At the DFT-LDA level, tetragonal Bi₃S₃O₂ [I4/mmm] (at 2 GPa) shows a calculated smallest valence-to-conduction band gap at the same k-point of 0.218 eV.
At the PBEsol+D3(BJ) level, monoclinic Cd₃SnS₄ [Pm] shows a calculated smallest valence-to-conduction band gap at the same k-point of 1.458 eV.
At the HSE06 hybrid DFT level, CdIn2SiO6 [R3] (+4.5% uniaxial strain along [0001], other dimensions held) shows a calculated smallest valence-to-conduction band gap at the same k-point of 2.680 eV.
According to mBJ, orthorhombic Al₂InP₃ [Imm2] (on the lattice of InAl2As3) has a calculated smallest valence-to-conduction band gap at the same k-point of 2.266 eV.
According to DSH, Al7AsSb6 [I-4m2] has a calculated smallest valence-to-conduction band gap at the same k-point of 1.651 eV.
At the DFT-LDA level, RhSeBr [P3m1] shows a calculated smallest valence-to-conduction band gap at the same k-point of 1.002 eV.
Measurements on Ar (fcc, Fm-3m) at ambient pressure find a band gap of 14.15 eV. At the DSH level, fcc Ar [Fm-3m] (at 4.5 GPa) shows a calculated smallest valence-to-conduction band gap at the same k-point of 14.31 eV.
According to evGW@r2SCAN, monoclinic ordered Bi₂Te₂Se₀.₅S₀.₅ [P2/m] (-2.25% uniaxial strain along [010], other dimensions held) has a calculated smallest valence-to-conduction band gap at the same k-point of 0.693 eV.
According to GGA-PBEsol, monoclinic NbLaBa₂O₆ [C2/m] has a calculated smallest valence-to-conduction band gap at the same k-point of 3.251 eV.
At the HSE06+D3(BJ) level, monoclinic ordered NbPtS₃.₅Te₀.₅ [Pm] shows a calculated smallest valence-to-conduction band gap at the same k-point of 1.125 eV.
According to HSE06 hybrid DFT, YSeS [Cm] has a calculated smallest valence-to-conduction band gap at the same k-point of 2.766 eV.
According to HSE06 hybrid DFT, trigonal In₆AsN₅ [P31m] has a calculated smallest valence-to-conduction band gap at the same k-point of 0.434 eV and a hole eff. mass (directional harmonic avg.) of 0.149 mₑ.